First-principles data

- tantalum pentoxide (Ta₂O₅) (Pmmn, no. 59), uniaxial strain ε = -1.5% along [001]: GGA-PBEsol electron effective mass 0.40 m_e